Formula; Theory; Mean linear thermal expansion at 300 K by a learned potential [10⁻⁶/K]; Mean linear thermal expansion from 300 to 1000 K by a learned potential [10⁻⁶/K]; Mean Grüneisen parameter at 300 K by a learned potential; Thermal pressure coefficient at 300 K by a learned potential [MPa/K]; Thermal expansion along a at 300 K by a learned potential [10⁻⁶/K]; Thermal expansion along b at 300 K by a learned potential [10⁻⁶/K]
oP10-chromium tetraboride; a learned potential, quasi-harmonic to first order, on a structure that the potential relaxed and DFT didn't; 5.2; 7.7; 1.28; 4.03; 6.0; 3.8